Compound, Symmetry, Case, Theory, Energy above rivals once emptied of K [meV per atom]
KMnF₄ (potassium tetrafluoromanganate(III)), "C2/c, #15", element: K, r²SCAN, 58